First-principles data

- rearranged form of bare monoclinic HfO2(001), then modified (added HCl: 0.9 per nm²), recoil ejection of HfCl from the surface, one trajectory at a recoil energy of 18.75 eV, collective outward-normal kick to HfCl including bridging ligands, 5 Hf-O and 1 Cl-Hf surface bonds, Hf 1.97 Å below the highest atom, 1.06 nm² cell, 0 K, departing species defined as the kicked atoms and any ligands hanging on them, excluding any that split off: r2SCAN molecular dynamics retarding force on the leaving fragment at 13.3 fs 4.80 eV/Å, retarding force on the leaving fragment at 26.8 fs 4.42 eV/Å, retarding force on the leaving fragment at 40.3 fs 3.52 eV/Å, retarding force on the leaving fragment at 55.3 fs 2.67 eV/Å, retarding force on the leaving fragment at 71.8 fs 5.29 eV/Å, retarding force on the leaving fragment at 91.3 fs 4.27 eV/Å
- α-cristobalite SiO2(101) surface with 4.9 single silanol groups/nm², reaction Zr-O-H* + GaMe3 → Zr-O-GaMe2* + CH4 (next cycle's ligand exchange; following O-H* + ZrCl4 → O-ZrCl3* + HCl and then O-ZrCl3* + H2O → O-ZrCl2(OH)* + HCl and then O-ZrCl2(OH)* + H2O → O-ZrCl(OH)2* + HCl and then O-ZrCl(OH)2* + H2O → O-Zr(OH)3* + HCl; the grafted Zr is bonded to one O and one OH of the surface), A_cell = 1.63 nm²: transition-state theory on rev-vdW-DF2//r2SCAN+rVV10 (remark: r2SCAN+rVV10 missed its lab check on barriers) log10 of the rate constant (s⁻¹) for reaction from the adsorbed state at 300 °C 7.1, log10 of the rate constant (s⁻¹) for reaction from the adsorbed state at 400 °C 7.9
- h-boron nitride [P63/mmc], C-Be pair (C_B–Be_B), at the measured lattice, charge -1, spin 1/2, about Cs symmetry, nucleus: B with 3 N at 1.44 to 1.45 Å, 2.47 Å from the atom with the most spin: DFT-HSE06 nuclear quadrupole coupling constant of ¹¹B 3.43 MHz, quadrupolar asymmetry parameter ηQ 0.03, net spin within the atom's Voronoi cell 0.039 electrons, s contribution to the site's PAW-sphere spin magnetisation 0.002 electrons, p contribution to the site's PAW-sphere spin magnetisation 0.021 electrons
- β-gallium oxide, Se at the O position (Se_O), O site with Ga coordination number 3 and average bond distance 1.91 Å, supercell moment 0 μB for charge +2, 1 μB for charge +1: DFT-r2SCAN (remark: one charge is never the lowest (negative U)) ΔQ (+2/+1) 4.94 amu^½ Å, largest shift in atomic position between the relaxed +2 and +1 charge states 0.66 Å
- free-standing (101) slab of polar orthorhombic (Pca21) ZrO2 with 8 cation layers, polar axis [001], NH occupying surface O sites at a coverage of 3 per 37 Å² on each face: LDA on r2SCAN+rVV10 geometries (remark: not checked against measurements) relative energy of the parent bulk polymorph, referenced to bulk monoclinic P21/c 40.1 meV per cation
- HZO (HfZrO4) [Pc], W-La pair (W_Hf–La_Zr), polar orthorhombic phase, Hf and Zr in alternate (001) planes, charge 0, spin 1/2, about C1 symmetry, nucleus: Zr with 7 O at 2.03 to 2.26 Å, 3.48 Å from the atom with the most spin: DFT-HSE06 (remark: not checked against measurements) ⁹¹Zr nuclear quadrupole coupling constant (NQCC) 15.8 MHz, quadrupolar asymmetry parameter ηQ 0.71
- amorphous InGaZnO4 of low density (5.53 g/cm³), O atom (neighbours Ga at 1.79 Å (which has 4 O), Ga at 1.85 Å (5 O), Zn at 1.98 Å (4 O)), defect-free, quenched sample 8, 1 eV broadening, energy scale calibrated to ZnO's measured peak: LAK with a full core hole on r2SCAN geometries (remark: not checked against measurements; a learned potential made the glass) oxygen K-edge photoabsorption cross section at peak 1 of 4 1.01 Mb, cross section at the 2nd of 4 maxima in the O K-edge NEXAFS 1.00 Mb, σ_peak (O K-edge XAS, peak 3 of 4) 0.99 Mb, O K-edge absorption cross section at the 4th of 4 peaks 0.44 Mb
- clean AlN(0001) (2×2) Al-adatom surface, reaction AsH3(g) → AsH2* + H* (dissociative adsorption; AsH2 goes to the Al rest atom and H to the Al adatom) at an adatom and the nearest rest atom (bare Al and bare Al), A_cell = 1.00 nm²: transition-state theory on HSE06-D3(BJ)//r2SCAN+rVV10 (remark: r2SCAN+rVV10 missed its lab check on barriers; one fragment hasn't reached its own site) log10 of the rate constant (s⁻¹) for reaction from the adsorbed state at 1100 °C 11.3, log10 of the rate constant (s⁻¹) for reaction from the adsorbed state at 1350 °C 11.6, log10 of the rate constant (s⁻¹) for reaction from the adsorbed state at 1600 °C 11.8
- amorphous In-Ga-Zn oxide (In:Ga:Zn = 1:3:6), Zn atom (with a share of the trapped electrons; neighbours O at 1.92, 1.92 and 2.33 Å; nearest metal Zn at 2.45 Å; 4.58 Å from the defect) at interstitial H (charge -1; as a hydroxyl; nearest metals Zn at 2.4 Å, Ga at 2.4 Å, Zn at 2.5 Å, Zn at 2.6 Å and Ga at 2.6 Å): DFT-r2SCAN (remark: a learned potential made the glass; metals trap two of the electrons, and in HSE06 such forms are almost never as stable as charge +1; includes a lasting rearrangement of the glass) ns(defect) − ns(no defect) within the same atom's sphere 0.08
- a-In–Ga–Zn–O with cation ratio In:Ga:Zn = 2:1:3, H atom (of a hydroxyl; nearest O at 0.966 and 2.37 Å; its O has Zn at 1.94 Å (which has 5 O), Zn at 1.97 Å (5 O)) at interstitial H (charge -1; as a hydroxyl; nearest metals Zn at 2.3 Å, Zn at 2.4 Å, Ga at 2.7 Å, Zn at 2.9 Å and Ga at 3.0 Å): HSE06 on r2SCAN geometries (remark: such values missed their lab check, which had only other elements; a learned potential made the glass; it may ionize in a larger cell; metals trap two of the electrons, and in HSE06 such forms are almost never as stable as charge +1) NQCC C_Q for ²H 0.307 MHz, ηQ 0.04
- intermediate complex in the ligand exchange CuI + Al(C2H5)3 → Cu(C2H5) + Al(C2H5)2I in the gas phase, spin multiplicity 1, containing both the breaking and the forming bonds: PW6B95-D3(BJ)//ωB97X-D3(BJ) (remark: not checked against measurements) H − H(separated reactants) at 298 K -145.1 kJ mol⁻¹
- sapphire (alumina), Tc at the Al position (Tc_Al), ground-state structure at each charge state q: DFT-r2SCAN (remark: the supercell may bias an open shell's anisotropy; not checked against measurements) lowest eigenvalue of the elastic dipole tensor in charge state +1, with the Fermi level at the VBM (positive for lattice expansion) 9.1 eV, second-largest principal value of the elastic dipole tensor Pij at q = +1 with the Fermi level at the valence band edge (positive sign for expansion) 9.1 eV, maximum eigenvalue of the elastic dipole tensor Pij for q = +1 and EF = E_VBM (positive = expansive) 16.4 eV
- In_1 on W(100): DFT-PBEsol (remark: the same calculation in r2SCAN+rVV10 missed its lab check on barriers) hopping barrier along the easiest diffusion direction 0.824 eV, second-lowest directional hopping barrier for surface diffusion 1.168 eV, Ea for exchange with a surface atom 1.570 eV
- titanium disilicide (TiSi2) [Cmcm], vacancy-assisted Sb migration, on the Si site, paired with a V_Si, axes a < c < b: RPBE on r2SCAN geometries (remark: not checked against measurements) solute–vacancy binding energy (positive = attractive) 0.71 eV
- O vacancy with added 2 H near the interface of SiO2 on Si(001) (model 3), at a depth of 1.8 Å in amorphous SiO2 from interface 1: DFT-HSE06 (remark: one site in one model; its depth differs with its charge; not checked against measurements) defect passivation energy with chemical potentials set by H2 molecules (Fermi energy at Si midgap, negative if exothermic) -0.64 eV
- gas-phase dissociative ionization e⁻ + Zr(SiH3)(NMe2)3 → Zr(NMe2)3⁺ + SiH3 + 2 e⁻: ωB97M-V//ωB97X-D3(BJ) (remark: not checked against measurements) minimum energy thermochemically required for the reaction at 0 K 8.09 eV
- amorphous In-Zn oxide (In:Zn = 1:2), O atom (neighbours Zn at 2.01 Å (which has 4 O), Zn at 2.04 Å (5 O), Zn at 2.09 Å (4 O), In at 2.21 Å (5 O)), defect-free, quenched sample 4, 1 eV broadening, energy scale calibrated to ZnO's measured peak: r2SCAN with a full core hole (remark: such values missed their lab check; a learned potential made the glass) E_onset (O K-edge, σ = 0.25 Mb) 531.66 eV, spectral centroid Ec of the oxygen K-edge absorption in the range 528 to 548 eV 538.11 eV, O K-edge XAS peak position (1st of 3 peaks) 534.1 eV, absorption peak position E_peak at the O K edge (peak 2 of 3) 537.6 eV, oxygen K-edge NEXAFS peak position (3rd peak out of 3) 541.6 eV
- gallium arsenide (GaAs), vacancy-C pair (V_As–C_As), net magnetization 1 μB (q = +1), 0 μB (q = 0): DD-r2SCAN + one-dimensional multiphonon theory with HSE06 coupling (remark: one charge is never the lowest (negative U); one vibration describes it poorly; from an extrapolated curve; such values missed their lab check badly, and real capture can be far faster) direct MPE hole capture cross section at 300 K (initial charge 0) 1.1e-17 cm²
- MoN [Pnma], V migration by the vacancy mechanism, on Mo's site, paired with a vacancy of Mo, axes b < c < a, rich limits set by the pure elements or spontaneous vacancies, ignoring other compounds: optB86b-vdW on r2SCAN geometries (remark: the same calculation in r2SCAN missed its lab check; the perfect host can distort, which makes this less sure; diffusion in real samples may be far faster) Mo-rich activation energy for diffusion via equilibrium vacancies 3.62 eV, N-rich activation energy for diffusion via equilibrium vacancies 2.55 eV
- In0.5Ga0.5As(110) (clean surface), O atom (bonded to O, and to As of the surface) of intact adsorbed O2, surface coverage 0.69 nm⁻²: r2SCAN ΔSCF on r2SCAN+rVV10 geometries (remark: not checked against measurements; the alloy is an ordered stand-in; a bond of the surface opens) initial-state part of BE(O 1s) − BE(1s of O bonded to 2 H in H2O gas) 1.83 eV
- a-In–Ga–Zn–O with cation ratio In:Ga:Zn = 10:1:1, O atom (neighbours In at 2.05 Å (which has 4 O), Zn at 2.08 Å (5 O), In at 2.20 Å (6 O), In at 2.26 Å (6 O); 1.77 Å from the defect) at an O vacancy (charge +2; the missing O was bonded to 4 In; nearest metals In at 2.0 Å, In at 2.2 Å, In at 2.3 Å, In at 2.3 Å and Ga at 3.4 Å), spectrum broadened by 1 eV, photon energies calibrated using the experimental ZnO peak: r2SCAN with half a core hole (remark: not checked against measurements; a learned potential made the glass) oxygen K-edge photoabsorption cross section at peak 1 of 3 0.92 Mb, cross section at the 2nd of 3 maxima in the O K-edge NEXAFS 1.07 Mb, σ_peak (O K-edge XAS, peak 3 of 3) 0.41 Mb
- H2 on the Al-terminated (110) surface of Al3Ta precovered with 2.9 I/nm², slab cell with a surface area of 1.4 nm²: rev-vdW-DF2 (remark: this method missed its lab check on clean surfaces) adsorption energy (negative values indicate binding) -0.07 eV, change in adsorption energy relative to the clean surface (positive = weaker binding) -0.01 eV
- dissociation of adsorbed CH3CH(CH3)OH into adsorbed CH3CH(CH2)OH and H on PF3-precovered Ru(0001) (2.9 PF3 per nm²), slab cell with a surface area of 1.02 nm²: harmonic transition-state theory on RPBE//rev-vdW-DF2 (remark: any barrier to entering the layer is left out; may be too fast, as any rise to the separated fragments isn't counted) log10 γ (reaction probability per gas-phase collision with the surface, no blocking by the layer, 300 °C) -12.4
- germanium (Ge), F-S pair (F_i–S_Ge), net magnetization 1 μB (q = 0), 0 μB (q = -1): DD-r2SCAN (remark: one charge is never the lowest (negative U); it has rearranged away from the named sites; from an extrapolated curve; such values missed their lab check) ΔE_rel at q = -1, initial geometry q = 0 0.34 eV